Formula	Space group	Method	Elastic stiffness c44 [GPa]	Voigt-Reuss-Hill Poisson ratio ν_VRH	vL (polycrystal) [km s⁻¹]	Polycrystalline shear wave velocity [km s⁻¹]	Elastic-constant Debye temperature TD [K]
CaPdInGe	R3m, no. 160	PET-MAD-S 1.6 (machine-learned potential)	18.80	0.364	3.645	1.686	199.2